Simulation summary

Compound; Space group; System; Method; Remark; Result
CoNiO2; No. 166; +1.5% strain applied along the [0001] axis; DFT (PBE); -; "density of states within about 0.2 eV of the Fermi level 0.538 states/eV per atom; mean Fermi velocity 1.591 10⁵ m/s; spin polarisation near the Fermi level -99.87 %; largest spin moment on one atom 2.337 μB"
RuRh; No. 5; under 4 GPa; r2SCAN meta-GGA; -; density of states within about 0.2 eV of the Fermi level 0.905 states/eV per atom
Mn3Co3Sn2; P4mm; +2.25% uniaxial strain along [100]; DFT (PBE); not the ground state; "density of states within about 0.2 eV of the Fermi level 1.081 states/eV per atom; spin polarisation near the Fermi level -35.26 %; largest spin moment on one atom 2.730 μB"
ZrS (zirconium monosulfide); No. 129; biaxially strained by -0.75% in the (001) plane; rev-vdW-DF2; -; "density of states within about 0.2 eV of the Fermi level 0.681 states/eV per atom; energy relative to the unstrained cell 2.026 meV/atom; mean in-plane stress, positive in tension -2.336 GPa"
ZrPtSb2Br2; Pm; -; DFT-LDA; -; density of states within about 0.2 eV of the Fermi level 0.442 states/eV per atom
Fe3Co2Ni; No. 123; biaxially strained by +1.5% in the (001) plane; DFT (PBE); -; "density of states within about 0.2 eV of the Fermi level 1.061 states/eV per atom; spin polarisation near the Fermi level -71.34 %; largest spin moment on one atom 2.771 μB; energy relative to the unstrained cell 2.514 meV/atom; mean in-plane stress, positive in tension 2.094 GPa"
Sr2PbNbO6; No. 123; -; LAK; -; density of states within about 0.2 eV of the Fermi level 0.085 states/eV per atom
Zr2Nb3N5; No. 166; -; r2SCAN+SOC; doubtful; density of states within about 0.2 eV of the Fermi level 0.450 states/eV per atom
Mg6LuSc; No. 187; applied [11-20]–[0001] shear of +1.8%; r2SCAN meta-GGA; -; density of states within about 0.2 eV of the Fermi level 0.802 states/eV per atom
RuPt2NiSi2; R-3m; at 20 GPa; optB86b-vdW; -; density of states within about 0.2 eV of the Fermi level 0.791 states/eV per atom
TaSe2 (tantalum diselenide); No. 194; biaxially strained by +0.75% in the (0001) plane; PBE+D3(BJ); -; density of states within about 0.2 eV of the Fermi level 0.817 states/eV per atom
Fe2Co2PtNi; No. 99; biaxially strained by -2.4% in the (001) plane; DFT (PBE); -; "density of states within about 0.2 eV of the Fermi level 0.838 states/eV per atom; spin polarisation near the Fermi level -59.87 %; largest spin moment on one atom 2.800 μB; energy relative to the unstrained cell 6.892 meV/atom; mean in-plane stress, positive in tension -3.065 GPa"
PdReSe2Te2; No. 6; -; AM05; -; density of states within about 0.2 eV of the Fermi level 0.537 states/eV per atom
TaNb2N3; No. 187; -; r2SCAN meta-GGA; doubtful; density of states within about 0.2 eV of the Fermi level 0.058 states/eV per atom
Sr2RuFeO6; P4/mmm; -; DFT (PBEsol); -; "density of states within about 0.2 eV of the Fermi level 0.436 states/eV per atom; spin polarisation near the Fermi level 23.29 %; largest spin moment on one atom 2.960 μB"
RbLi2CuS2; P-6m2; -; DFT (PBEsol); doubtful; density of states within about 0.2 eV of the Fermi level 0.041 states/eV per atom
ZrTiVN3; No. 156; biaxially strained by -3% in the (11-20) plane; r2SCAN meta-GGA; -; density of states within about 0.2 eV of the Fermi level 0.491 states/eV per atom
Pb5As; No. 155; -; SCAN; -; density of states within about 0.2 eV of the Fermi level 0.501 states/eV per atom
MnFe3; No. 166; -; DFT (PBEsol); -; "density of states within about 0.2 eV of the Fermi level 1.160 states/eV per atom; mean Fermi velocity 2.729 10⁵ m/s; spin polarisation near the Fermi level 49.64 %; largest spin moment on one atom 2.039 μB"
Co4HfZrSi4; No. 65; -1.5% strain applied along the [010] axis; r2SCAN meta-GGA; -; density of states within about 0.2 eV of the Fermi level 0.493 states/eV per atom
Ni2AgIn3; No. 65; -; r2SCAN meta-GGA; -; density of states within about 0.2 eV of the Fermi level 0.492 states/eV per atom
Pb2TiMnO6; P4/mmm; -0.8% uniaxial strain along [110]; DFT-LDA; -; "density of states within about 0.2 eV of the Fermi level 0.156 states/eV per atom; spin polarisation near the Fermi level 82.72 %; largest spin moment on one atom 2.540 μB; energy relative to the unstrained cell 0.656 meV/atom; uniaxial stress, positive in tension -2.175 GPa"
Ge2S2TeSe; -; sheet, biaxial in-plane strain ε = +0.8%; revPBE; -; density of states within about 0.2 eV of the Fermi level 0.299 states/eV per atom
SrAg2Hg; Cmcm; +2.4% uniaxial strain along [001]; r2SCAN+SOC; -; density of states within about 0.2 eV of the Fermi level 0.409 states/eV per atom